When NiRu2Al3 in Cmmm, No. 65 is calculated with r2SCAN, for the best-conducting or the mean polarisation (remark: above a zero of ε1 at 1.50 eV that is too damped to count), the first plasmon energy Ep (best-conducting or mean polarisation) is 21.26 eV.